First-principles data

Crystal  Case  Functional  Remark  Result
hydroxylated (101) face of α-cristobalite SiO2 with 4.9 OH nm⁻² present as single silanols  band of the antisymmetric Si-C stretch of CH3 bonded to Si (mixed with the motion of the slab's own bonds; rock of CH3 bonded to Si; 2 modes per cell) at the reacting site before the step O-SiMe3* + AlMe3 → O-AlMe2* + SiMe4 (earlier: SiMe3(NMe2) binds at O-H and loses NMe2 as HNMe2), 1.6 nm² cell  r²SCAN+rVV10  not checked against measurements; less sure, as it couples to atoms that were held  IIR per cell (E ⊥ surface) 0.4 km/mol
H-terminated Si(110) (apart from the reaction site)  band of the wag of BH2 bonded to two Ge (one mode per cell) at the reacting site after the step B2H6(g) → BH3* + BH3(g) (at two bonded surface atoms (bare Ge and bare Ge)), 1.3 nm² cell  rev-vdW-DF2  not checked against measurements; the product may have lower forms  IIR per cell (E ⊥ surface) 0.1 km/mol
pristine Mo(110) slab  band of the antisymmetric C-H stretch of CH3 bonded to Al and Mo (one mode per cell) at the reacting site after the step AlMe3 → AlMe2* + Me*, 1.1 nm² cell  r²SCAN+rVV10  not checked against measurements; the product may have lower forms  IIR per cell (E ⊥ surface) 0.0 km/mol
β-Si3N4(0001) with 6.0 NH2 and 6.0 NH per nm²  band of the wag of BH2 bonded to B and N (mixed with the twist of BH2 bonded to B and N; the higher in wavenumber of 2 such; one mode per cell) at the reacting site after the step N-H* + B2H6 → N-B2H5* + H2, 1.5 nm² cell  GGA-PBEsol  not checked against measurements; the product may have lower forms; rough, from few k-points  IR band intensity per simulation cell (sum over both field directions parallel to the surface) 44 km/mol